Calculated properties

DFT-r2SCAN run on Ga1 Rh2 Y3 (space group No. 123) finished: plasma energy ħω_p = 4.31 eV, root-mean-square Fermi velocity = 5.49 ×10⁵ m/s, ρ·λ = 15.6 ×10⁻¹⁶ Ω m², minimum plasma energy ħω_p = 4.10 eV, maximum plasma energy ħω_p = 4.41 eV, electrical resistivity times electron mean free path (ρ·λ) for transport along the best axis = 14.6 ×10⁻¹⁶ Ω m²
r2SCAN+rVV10 run on HfP2Se6 (space group Fdd2) finished: formation energy from the elements = -0.57 eV per atom
GW (G₀W₀@HSE06) run on Bi2 Ni1 O6 (space group No. 136) finished: computed Eg = 0.67 eV
DFT-r2SCAN run on Ca1 In1 Y1 (space group No. 194) finished: partial DOS of Ca 3d states at EF per eV and Ca atom = 0.12, partial DOS of Y 4d states at EF per eV and Y atom = 0.20, partial DOS of In 5s states at EF per eV and In atom = 0.002, partial DOS of In 5p states at EF per eV and In atom = 0.083
DFT-r2SCAN run on Ba6 In1 Zn2 (space group No. 71) finished: smallest zinc–zinc separation d_min = 2.51 angstrom, closest Ba–Zn contact distance = 3.48 angstrom, closest Ba–In contact distance = 3.69 angstrom
DFT-HSE06 run on Ba2LaSnS5 (space group Cmc21) finished: computed electronic band gap Eg with SOC included = 0.00 eV
DFT-r2SCAN run on ZrTiO4 (space group C2/m) finished: elastic constant C44 = 29.8 GPa, elastic constant C55 = 39.1 GPa, elastic constant C66 = 40.4 GPa, elastic constant C15 = 6.3 GPa, elastic constant C25 = 0.0 GPa, elastic constant C35 = 16.8 GPa
DFT-r2SCAN run on Cu2 Ga2 Mg1 Y1 (space group No. 164) finished: closest Cu–Ga contact distance = 2.44 angstrom, closest Mg–Cu contact distance = 2.77 angstrom, closest Y–Ga contact distance = 3.09 angstrom